LDA gives Co<sub>2</sub>PdSi<sub>6</sub> (P-3m1) a lattice constant a of 3.764 Å, a lattice constant c of 9.760 Å, a density of 5.447 g/cm³, a mean distance to the nearest neighbour of 2.278 Å, a shortest distance from Pd to its first shell of neighbours of 2.433 Å and a longest distance from Pd to its first shell of neighbours of 2.596 Å. PBE predicts that Cu<sub>3</sub>Ge (Pm-3m) has a density of states within about 0.2 eV of the Fermi level of 0.326 states/eV per atom, a mean Fermi velocity of 9.668 10⁵ m/s, a shear modulus (Hill average) of 41.00 GPa, a Young's modulus (Hill average) of 110.8 GPa, an elastic constant C11 of 166.3 GPa and an elastic constant C12 of 103.4 GPa. r2SCAN gives AsGa<sub>4</sub>P<sub>3</sub> (Amm2) (at 1.5 GPa) a calculated smallest direct gap of 1.735 eV. r2SCAN gives HfNb<sub>3</sub>O<sub>8</sub> (Pmmm) (+1.6% biaxial strain parallel to (001)) a density of states within about 0.4 eV of the Fermi level of 0.461 states/eV per atom, an energy relative to the unstrained cell of 10.02 meV/atom and a mean in-plane stress, positive in tension of 8.221 GPa. PBE predicts that Ni<sub>3</sub>PdSi<sub>4</sub> (Pm) (ε_[100] = -1%, uniaxial) has a lattice constant a of 5.259 Å, a lattice constant b of 3.391 Å, a lattice constant c of 5.793 Å, a density of 6.346 g/cm³, a mean distance to the nearest neighbour of 2.319 Å and a shortest distance from Ni to its first shell of neighbours of 2.255 Å. PBEsol predicts that CHf<sub>5</sub>N<sub>4</sub> (I4/m) has a density of states at the Fermi level of 0.246 states/eV per atom. r²SCAN+rVV10 predicts that Cl<sub>5</sub>Re<sub>2</sub>S<sub>4</sub> (P1) (remark: doubtful) has a mean electron effective mass of 2.82 electron masses. PBE predicts that V6CoCu (P-6m2) has a formation energy of 0.15 eV per atom. LDA predicts that AsBaCo<sub>2</sub>O<sub>8</sub>P (R3) (-1% biaxial strain parallel to (0001)) has a largest spin moment on one atom of 2.550 μB. TPSS predicts that CoSi (P6<sub>3</sub>/mmc) (remark: doubtful: it includes the strain energy of another functional's geometry) has an energy relative to the P213 structure of 316.2 meV/atom. PBEsol gives SeSn<sub>3</sub>Te<sub>2</sub> (I4/mmm) (constrained to the Pb<sub>3</sub>SeTe<sub>2</sub> lattice) a mean distance to the nearest neighbour of 3.102 Å and a mean distance from the Sn site to its 6 nearest neighbours of 3.170 Å. r2SCAN predicts that GaInNSb (Pmc2<sub>1</sub>) has a lattice constant a of 3.979 Å, a lattice constant b of 6.895 Å, a lattice constant c of 6.187 Å, a density of 6.267 g/cm³, a mean distance to the nearest neighbour of 2.206 Å and a shortest distance from Sb to its first shell of neighbours of 2.626 Å.